DFT results

Ir5 Rh4(1 0 0) in I4/mmm, no. 139, film thickness 16.1 Å by HSE06 hybrid DFT => computed E_g 0.00 eV
Nb1 Si1 Y1 in I4/mmm, no. 139 by optPBE-vdW => computed E_g 0.00 eV
Al1 La1 O6 W1(11-20) in P312, no. 149, film thickness 7.6 Å by r2SCAN meta-GGA => computed E_g 3.17 eV
HfAgAu7 in Fmm2 by r2SCAN meta-GGA => computed E_g 0.00 eV
ScPdNiGa in F-43m, (110) surface, 4.3 Å film by DFT (PBEsol) => computed E_g 0.00 eV
Bi4 In1 O12 Y3 in P1, no. 1 by r2SCAN meta-GGA => computed E_g 3.49 eV
WIr3Co2, (110) film, about 8 Å thick (on the ordered crystal's own axes), with Ni for the outermost Co by HSE06 hybrid DFT => computed E_g 0.00 eV
Cl6 Cs1 In1 Zn1(11-20) in P312, no. 149, film thickness 6.5 Å by HSE06 hybrid DFT => computed E_g 5.03 eV
LiLa2AgO2Se2 in P-4m2 by HSE06 hybrid DFT => computed E_g 3.00 eV
melilite-type Ba2CuGe2O7 by DFT (PBEsol) => computed E_g 0.24 eV
Al4 Cu1 Nb1 Ru4(0 1 0) in Amm2, no. 38, film thickness 8.4 Å by r2SCAN+SOC => computed E_g 0.00 eV
As1 Bi2 S1(11-20) in R-3m, no. 166, film thickness 4.0 Å by DFT (PBEsol) => computed E_g 0.00 eV
Rb2CuAuCl2Br4 in I4/mmm by r2SCANh => computed E_g 0.93 eV
IrFe6Ru2 in Immm by PBEsol+DMFT => computed E_g 0.00 eV
Cd1 Mg5 S6(0 1 0) in C2/m, no. 12, film thickness 5.5 Å by HSE06 hybrid DFT => computed E_g 1.20 eV
Al3 In2 N5(1 0 0) in C2, no. 5, film thickness 14.6 Å by r2SCAN+D3(BJ) => computed E_g 0.78 eV
Pt1 Se1 Te1(0 1 0) in C2/m, no. 12, film thickness 4.0 Å by r2SCAN meta-GGA => computed E_g 0.00 eV
Fe1 Ga3 Ge2 La3(10-10) in P-62m, no. 189, film thickness 18.5 Å by HSE03 => computed E_g 0.00 eV
PtB in I4/mmm, (100) surface, 9.5 Å film by DFT (PBEsol) => computed E_g 0.00 eV
Br1 Cu1 I1 Na1(11-20) in P3m1, no. 156, film thickness 6.5 Å by HSE06 hybrid DFT => computed E_g 3.95 eV
Pd1 Ta4(0 1 0) in Fmmm, no. 69, film thickness 4.5 Å by HSE06 hybrid DFT => computed E_g 0.00 eV
Ge1 Sc5 Te4(1 0 0) in I4/m, no. 87, film thickness 13.7 Å by HSE03 => computed E_g 0.00 eV
S2 Se4 Sn2 Zr1 in C2/m, no. 12, 2D sheet, layer count 1 by HSE06+D3 (remark: doubtful: differences from other cells or methods may come from unequal k-meshes, smearings or other settings) => computed E_g 1.13 eV
Ga1 Pd2 Y2 in P4/mbm, no. 127 by r2SCAN+D3(BJ)-ATM => computed E_g 0.00 eV
Co1 Rh5(10-10) in P-3m1, no. 164, film thickness 4.6 Å by HSE06 hybrid DFT => computed E_g 0.00 eV
PdAu3Sn6 in P3m1, (11-20) surface, 9.0 Å film by HSE06 hybrid DFT => computed E_g 0.00 eV
Ni4AuSn in C2/m by DFT (PBEsol) => computed E_g 0.00 eV
Ag1 Pd1 Y2(1 1 0) in P4/mmm, no. 123, film thickness 19.8 Å by v2-sregTM => computed E_g 0.00 eV
Cr2 Ge1 Se6 V1 in R3, no. 146 by PBEsol+DMFT => computed E_g 0.00 eV
Cu2 In2 Sb1(1 0 0) in C2/m, no. 12, film thickness 4.3 Å by HSE06 hybrid DFT => computed E_g 0.00 eV
Ga1 Gd1 Pd2 Si2 in Cmmm, no. 65 by r2SCAN meta-GGA => computed E_g 0.00 eV
Cs1 Cu1 F3(1 0 0) in P4/mbm, no. 127, film thickness 12.9 Å by DFT (PBEsol) => computed E_g 0.00 eV